Task: estimate the PET-OMat-S (machine-learned potential) result for the (100) facet of BeHgS2 (No. 31) (film thickness 7.4 Å).
Answer: γ_surf 0.18 J/m^2

Q: What does r2SCAN give for the (11-20) facet of ordered Cd0.6Zn0.4S0.4Te0.6 (No. 160) (film thickness 4.3 Å)?
A: The γ_surf is 0.19 J/m^2.